Calculated properties

Formula; Space group; Theory; Remark; Result
ordered Cd0.25Zn0.75S (100) surface; #215; DFT-r2SCAN; on (100), next to S and Zn; "E_a(H2(g) dissociative adsorption, r2SCAN) 0.917 eV; DFT-r2SCAN energy of side-by-side H2 dissociation products 0.43 eV; transition-state energy E_TS for dissociative adsorption of H2 (r²SCAN) 0.92 eV"
Li4Ni5Co3O16; Cm; r2SCAN+U; -; calculated band gap E_g 0.84 eV
CoIn7Ga8Al16O48; C2; r2SCANh; -; "density ρ 4.78 g/cm3; energy relative to the most stable decomposition products 125 meV per atom"
scheelite-type SrMoO4; I41/a; DFT-r2SCAN; -; "separation between the self-trapped electron level and the bottom of the conduction band 1.76 eV; self-trapping energy E_ST for electrons 0.76 eV"
Si19 Te8 (10-14) surface; #161; DFT-r2SCAN; perhaps lowered by a distortion; E_surf 0.71 J/m2
Br2 Ca3 Ge1; #71; the study of doping limits (r2SCAN, against HSE06's band edges); -; "n-type dopability limit below the conduction-band minimum (CBM) -0.29 eV; p-type dopability limit above the valence band edge -0.36 eV; larger of the n-type and p-type doping limits -0.29 eV"
Cs1 O8 W2 Y1 (11-2) surface; #15; DFT-r2SCAN; -; ionization energy 6.73 eV
Pt1 Sn1 Zn1 (110) surface; #216; DFT-r2SCAN; -; E_surf 1.00 J/m2